Calculated properties

- gallium vanadate (space group Cmcm), (110)-oriented surface, on: cation: r²SCAN (remark: with the NH3 split) energy of adsorption of NH3 at a metal or metalloid ion site -2.20 eV
- Th2S3-type titanium(III) oxide (space group Pnma), (013)-oriented surface: r2SCAN+U energy of adsorption of NH3 at a metal or metalloid ion site -1.05 eV
- lanthanum chloromolybdate (space group Pc), (100)-oriented surface, on: cation: r²SCAN energy of adsorption of NH3 at a metal or metalloid ion site -1.13 eV
- γ-manganese dioxide (space group C2/m), (20-1)-oriented surface, on: cation: r2SCAN+U energy of adsorption of NH3 at a metal or metalloid ion site -1.73 eV
- Ce7Y2Pt2Pa2O24 (space group Imm2), (132)-oriented surface: r²SCAN energy of adsorption of NH3 at a metal or metalloid ion site -2.39 eV
- WO3 (space group P213), (100) surface, on: cation: r2SCAN+U energy of adsorption of NH3 at a metal or metalloid ion site -1.58 eV
- RhHf7V7W5O48 (space group P1), (031)-oriented surface, on: cation: r²SCAN energy of adsorption of NH3 at a metal or metalloid ion site -2.41 eV
- SrMoO3 (space group C2/m), (021) surface: r2SCAN+U energy of adsorption of NH3 at a metal or metalloid ion site -1.29 eV
- rutile titanium dioxide (space group P4_2/mnm), (110)-oriented surface, on: cation: r2SCAN+U energy of adsorption of NH3 at a metal or metalloid ion site -1.33 eV
- Hf7ZrO16 (space group P-1), (11-3)-oriented surface: r²SCAN energy of adsorption of NH3 at a metal or metalloid ion site -1.28 eV
- ZrTi3O8 (space group Pca2_1), (100)-oriented surface: r²SCAN (remark: with the NH3 split) energy of adsorption of NH3 at a metal or metalloid ion site -1.60 eV
- Rh2Mo3O12 (space group Pbcn), (100) surface: r2SCAN+U energy of adsorption of NH3 at a metal or metalloid ion site -2.37 eV
- PtTi11O24 (space group Cm), (001) surface, on: cation: r²SCAN energy of adsorption of NH3 at a metal or metalloid ion site -2.20 eV
- CoMn2AuO6 (space group C2/m), (001) surface, on: cation: r2SCAN+U (remark: with the NH3 split) energy of adsorption of NH3 at a metal or metalloid ion site -3.19 eV
- ilmenite-type nickel titanate, (10-14)-oriented surface, on: cation: r2SCAN+U energy of adsorption of NH3 at a metal or metalloid ion site -1.19 eV